According to DFT-PBEsol, Ba4SbAs3O14 (C2/m) (remark: doubtful: the cell and its end members may not have kept one structure) has an energy of mixing from Ba2Sb2O7 and Ba2As2O7 in the Imma structure of -13.19 meV/atom.
At the rev-vdW-DF2 level, the hafnium tin selenide HfSn2Se6 (R-3, No. 148) (ε_[11-20] = +2.4%, uniaxial) shows a density of states within about 0.2 eV of the Fermi level of 0.306 states/eV per atom, an energy relative to the unstrained cell of 3.541 meV/atom and a uniaxial stress, positive in tension of 1.603 GPa.
At the mBEEF level, F3INV (P-1, No. 2) (remark: doubtful) shows a hole mass (harmonic mean over directions) of 2.971 m_e.
At the vdW-DF3-opt1 level, the lanthanum iridium hydride LaIrH6 (R-3m, No. 166) ((11-20) in-plane biaxial strain of -2.4%) shows an energy relative to the unstrained cell of 5.423 meV/atom and a mean in-plane stress, positive in tension of -4.048 GPa.